First-principles data

1. Ga2BAs3 (Imm2, orthorhombic), -3% biaxial strain parallel to (010): DFT-PBEsol (remark: doubtful: the gap is so narrow that the bands may be crossed or inverted) computed minimum direct band gap 0.527 eV